DFT results

r²SCAN+rVV10 gives MgB9N(0001) [R-3m] covered by YbIn(111) [Pm-3m] a shortest distance across of 2.42 Å and an interface dipole of -1.13 eV. DFT-r2SCAN predicts that monoclinic ordered Ta0.5Nb0.5O2 (space group C2/m) has a volume of 13.6 Å³ per atom. r²SCAN+rVV10 gives Cu(100) [Fm-3m] covered by ScGe2(001) [Cmcm], fit 2 a work of separation of 2.53 J/m², a shortest distance across of 2.32 Å and a contact potential of -0.531 eV. r²SCAN+rVV10 gives I41/a BaMoO4(001) on F-43m GaAs(100) a work of separation of 0.757 J/m² and an interface dipole of -1.49 eV. r²SCAN+rVV10 predicts that Pm-3m NbRh3(110) on P63/mmc BN(0001) has a shortest distance across of 2.32 Å and an interface dipole of 1.03 eV. r²SCAN+rVV10 predicts that CdGeAs2(101) [I-42d] covered by NbN(100) [Fm-3m] has a shortest distance across of 2.58 Å and an interface dipole of -1.41 eV. DFT-r2SCAN predicts that La3BiO6 (space group P21/m) has a density of 7.30 g/cm³, an energy above competing phases of 32 meV/atom and a cohesive energy of 6.19 eV/atom. r²SCAN+rVV10 with HSE06 band edges gives WO3(001) [P4/nmm] grown on SrMoO4(001) [I41/a] a valence offset (film less substrate) of 0.608 eV and a conduction offset (film less substrate) of -2.91 eV.